Computed values

formula  symmetry  method  formation energy [eV/atom]
LiCuMn₂O₆  Cm  r²SCAN+U  -1.6
Ba₈Bi₃PBr₄  R-3m  r²SCAN+rVV10  -1.7
Cs₂Cu₃CoF₁₀  P-1  r²SCAN+U  -2.3
CsUTiTe₅  Pmma  r²SCAN+rVV10  -1.0
CrRuP₂  Cmc2₁  DFT (r2SCAN)  -0.6
C₈H₁₁N₅O₃  P-1  r²SCAN+rVV10  -0.3
PbBeF₄  Pnma  r²SCAN+rVV10  -3.0
Ba₂Mg₆In₃  P-62m  DFT (r2SCAN)  -0.3